MnPtAl in P6₃/mmc by DFT-r2SCAN -> ΔE_f -0.83 eV/atom
NaCuSe2 in Cccm, (110) surface by DFT-r2SCAN -> surface energy 0.16 J m-2